Simulation summary

| formula | system | functional | remark | ⁷¹Ga quadrupole coupling C_Q (eQV_zz/h) [MHz] | quadrupolar asymmetry parameter η$_Q$ |
|---|---|---|---|---|---|
| non-crystalline InGaZnO$_4$ | Ga atom (bonded to 5 O; to 4 O without the defect; 2.34 Å from the defect) at an O vacancy holding one H (charge +1; as H on metal; the missing O was bonded to 1 In, 2 Ga and 1 Zn; nearest metals Ga at 1.8 Å, Zn at 2.1 Å, In at 2.3 Å, Ga at 2.3 Å and Ga at 3.4 Å) | r2SCAN | such values missed their lab check; a learned potential made the glass | 33.0 | 0.45 |